Calculated properties

| Compound | System | Functional | Remark | Result |
|---|---|---|---|---|
| bare HfO2(-111) (monoclinic) | reaction SiMe3(NHSiMe3) → SiMe3* + NHSiMe3* (dissociative adsorption), 1.31 nm² supercell | r²SCAN+rVV10 | - | theoretical gap of the thin slab with its surface states (before the step) 4.52 eV; theoretical gap of the thin slab with its surface states (at the transition state) 3.63 eV; theoretical gap of the thin slab with its surface states (with the products adsorbed) 4.43 eV |
| Si-H/NH-terminated β-Si3N4(0001) at 6.0 and 6.0 nm⁻² respectively | etch step (*N)2(*NH)SiH + HF(g) + H2O(g) → (*N)2SiHF···*NH2 + H2O(g) (HF adding across the Si-N back bond (to *NH), with H2O as the proton's relay), 1.50 nm² surface cell | r²SCAN+rVV10 | - | theoretical gap of the thin slab with its surface states (before the step) 4.51 eV; theoretical gap of the thin slab with its surface states (at the transition state) 4.56 eV; theoretical gap of the thin slab with its surface states (after the step, with any gaseous product gone) 4.56 eV |
| SiO2(101) (α-cristobalite, 4.9 single silanols/nm²) | reaction O-ZrCl(OH)2* + H2O → O-Zr(OH)3* + HCl (co-reactant's ligand exchange; following O-H* + ZrCl4 → O-ZrCl3* + HCl and then O-ZrCl3* + H2O → O-ZrCl2(OH)* + HCl and then O-ZrCl2(OH)* + H2O → O-ZrCl(OH)2* + HCl; the grafted Zr is bonded to one O and one OH of the surface), 1.63 nm² supercell | HSE06-D3(BJ)//r²SCAN+rVV10 | the saddle may be that of another motion | theoretical gap of the thin slab with its surface states (at the transition state) 6.91 eV |
| (100)-oriented Si0.5Ge0.5 with a 2×1 surface whose dimer atoms each carry one F | etch step F2(g) → F (on a further Ge and a further Si) + F (on the site's neighbour Si), with the surface's Ge-Si parted (the first reaction of F2 near the Ge-Si dimer bond of (*Ge)(*Si)(*SiF)GeF), at a site with one Ge that starts bonded to F at 1.75, Si at 2.40, Si at 2.47 and Ge at 2.44 Å, 1.22 nm² cell | HSE06-D3(BJ)//r²SCAN+rVV10 | its k-points omit Γ, so the gap may be too wide; one random arrangement of the alloy; the saddle may be that of another motion | theoretical gap of the thin slab with its surface states (at the transition state) 1.81 eV |
| clean InAs(110) surface | etch step *InBr2 + HBr(g) → *InBr2-Br + H (on 1 Br) (HBr splitting its H-Br bond; once the site has reacted with 2 HBr), 1.57 nm² surface cell | HSE06-D3(BJ)//r²SCAN+rVV10 | its k-points omit Γ, so the gap may be too wide; the reference surface relaxed to a lower form; the site starts with other ligands than the equation's | theoretical gap of the thin slab with its surface states (before the step) 2.04 eV; highest occupied level of the slab (before the step, relative to vacuum) -6.08 eV; lowest unoccupied level of the slab (before the step, relative to vacuum) -4.04 eV |
| Br-Ge(100) surface (2×1, 1 Br on each dimer atom) | etch step (*Ge)2GeBr2 + H2O(g) → (*Ge)GeBr2(OH) + *GeH (H2O breaking the Ge-Ge back bond; once the site has reacted with 1 Br2), 1.28 nm² surface cell | HSE06-D3(BJ)//r²SCAN+rVV10 | includes the strain of a crowded layer; its k-points omit Γ, so the gap may be too wide; one ligand starts as a bridge to another atom | theoretical gap of the thin slab with its surface states (before the step) 1.41 eV; highest occupied level of the slab (before the step, relative to vacuum) -6.20 eV; lowest unoccupied level of the slab (before the step, relative to vacuum) -4.79 eV |
| bare (1-102)-oriented α-Al2O3 surface | etch step *AlF + HF(g) → *AlF-F + H (on 1 O), where F is shared with Al (HF splitting its H-F bond; once the site has reacted with 1 HF), 1.22 nm² surface cell | HSE06-D3(BJ)//r²SCAN+rVV10 | - | theoretical gap of the thin slab with its surface states (before the step) 5.71 eV; highest occupied level of the slab (before the step, relative to vacuum) -7.60 eV; lowest unoccupied level of the slab (before the step, relative to vacuum) -1.88 eV; theoretical gap of the thin slab with its surface states (after the step, with any gaseous product gone) 5.66 eV; highest occupied level of the slab (after the step, with any gaseous product gone, relative to vacuum) -7.50 eV; lowest unoccupied level of the slab (after the step, with any gaseous product gone, relative to vacuum) -1.84 eV |
| H-covered 4H-SiC(11-20) | reaction SiH2Cl2(g) + H* → SiH2Cl* + HCl(g) (exchange with a surface group; the molecule's Si atom gives one of its own H atoms to the leaving group, and takes the surface's) at a surface Si atom, 1.07 nm² cell | HSE06-D3(BJ)//r²SCAN+rVV10 | its k-points omit Γ, so the gap may be too wide | theoretical gap of the thin slab with its surface states (before the step) 4.53 eV; highest occupied level of the slab (before the step, relative to vacuum) -5.99 eV; lowest unoccupied level of the slab (before the step, relative to vacuum) -1.46 eV; theoretical gap of the thin slab with its surface states (after the step, with any gaseous product gone) 4.52 eV; highest occupied level of the slab (after the step, with any gaseous product gone, relative to vacuum) -6.36 eV; lowest unoccupied level of the slab (after the step, with any gaseous product gone, relative to vacuum) -1.84 eV |